Simulation summary

Sc2SiGeSe6 [R3, #146] by MS2 (remark: doubtful: it includes the strain energy of another functional's geometry) => formation energy -1.1 eV/atom
MgTaCu2 [P4/mmm] by HSE06 => density of states within about 0.2 eV of the Fermi level 0.460 states/eV per atom, mean Fermi velocity 6.839 10⁵ m/s
BaAuIn3 [I4mm, #107] by optPBE-vdW => elastic constant C33 59.91 GPa, elastic constant C44 21.38 GPa, Poisson's ratio (Hill average) 0.319, longitudinal speed of sound in a polycrystal 2.881 km/s, transverse speed of sound in a polycrystal 1.485 km/s, elastic Debye temperature 161.0 K
rhombohedral lanthanum ferrite [R-3c, #167] by LDA => density of states within about 0.2 eV of the Fermi level 0.475 states/eV per atom, spin polarisation near the Fermi level -50.31 %, largest spin moment on one atom 3.493 μB; vs experiment: LaFeO3 (Pnma): ordered moment = 4.6 μB (for Fe)
Sn6SiO8 [F-43m, #216] by HSE06 => theoretical band gap 2.2 eV
LaPdSb [F-43m, #216] by AM05 (remark: without LO-TO splitting) => highest zone-center phonon frequency 148 cm-1
Nb3CoAl3Ge2 [P-62m, #189] by HSE06 => volume 15 Å³/atom
orthorhombic silicon disulfide, sheared by +1.8% between the [100] and [010] axes by DSH (remark: doubtful: differences from other cells or methods may come from unequal k-meshes, smearings or other settings) => theoretical smallest direct gap 5.167 eV
SrZnO2 (strontium zinc oxide) [R-3m, #166] by r2SCAN+D4 (remark: doubtful: it includes the strain energy of another functional's geometry) => formation energy -2.2 eV/atom
ZrTiSi [P-62m, #189] by r2SCAN => phonon-limited resistivity at 300 K 36 μΩ cm
Ta4NbW5 [P4/mmm, #123] by r2SCAN (remark: without LO-TO splitting) => highest zone-center phonon frequency 244 cm-1
Ra2LaSbO6 [R-3, #148], -0.75% [11-20] uniaxial strain by HSE06+BSE => refractive index at 589 nm with excitons 2.127
TaW7 [P4/mmm, #123] by r2SCAN => resistivity from phonons at 300 K (in the basal plane) 5.225 μΩ cm, resistivity from phonons at 300 K (along c) 5.384 μΩ cm, electron-phonon coupling constant λ 0.175, electrons' mean free path at 300 K 25.92 nm
NbSe2I2 [C2/m] by OFR2 => theoretical smallest direct gap 1.141 eV
In3GaP2As2 [Amm2, #38], sheared by +1.12% between the [100] and [010] axes by r2SCAN => energy relative to the unstrained cell 0.234 meV/atom, shear stress 0.261 GPa
TiO2 [Pmmn] by PBEsol+DMFT => largest lasting moment of a d shell in the paramagnet 0.025 μB, largest instantaneous moment of a d shell 1.179 μB
MgNi2Ga [P4/mmm, #123] by r2SCAN => elastic Debye temperature 406.6 K
ZrAuAl2 [P4/mmm], on the lattice of ZrAuGa2 by optB88-vdW => density of states within about 0.2 eV of the Fermi level 0.421 states/eV per atom, mean Fermi velocity 5.842 10⁵ m/s
ReMoS3Te [P3m1, #156], under 1.5 GPa by r2SCAN+D3(BJ) => lowest optical phonon at the zone centre (negative if imaginary) 30.38 cm⁻¹
Ba5Mg [P-62m, #189] by r2SCAN => formation energy 0.1 eV/atom
Ga2B5N6P [R3m, #160] by PET-MAD-S 1.6 (machine-learned potential) => bulk modulus 259 GPa
ScInBiO2 [I4mm, #107], (001) biaxial strain, ε = +1.2% by MACE-MPA-0 (machine-learned potential) => energy relative to the unstrained cell 2.219 meV/atom, mean in-plane stress, positive in tension 1.539 GPa
YGaV2O8 [I-4] by r2SCAN+D3(BJ)-ATM => volume 11 Å³/atom
Sn3Ge3Pb2 [R3m, #160] by LDA => theoretical band gap 0.0 eV
NiPtAl2 [P4/mmm] by PBEsol => volume 13 Å³/atom
BaGeN [R-3m] by HSE06 => formation energy 0.5 eV/atom
Fr2RbH3 [I4/mmm, #139] by r2SCAN+D3(BJ)-ATM => formation energy -0.2 eV/atom
GeSeSO8 [Cm, #8] by PBEsol+D3(BJ) => hole mass (harmonic mean over directions) 3.426 m_e, energy of mixing from GeS2O8 and GeSe2O8 in the C2/m structure 2.256 meV/atom
YPtAl [P-62m, #189] by PET-OMAD-S (machine-learned potential) => formation energy -1.1 eV/atom
CuAgIn2Se4 [I-4] by HSE06 => energy of mixing from CuInSe2 and AgInSe2 in the I-42d structure 5.242 meV/atom
Ag2Al2SSe3 [C2, #5], +2.4% [100] uniaxial strain by r2SCAN => longest distance from S to its first shell of neighbours 2.547 Å, mean transverse strain -0.892 %
Sn2GeSi [R3m] by PBEsol (remark: without LO-TO splitting) => highest zone-center phonon frequency 361 cm-1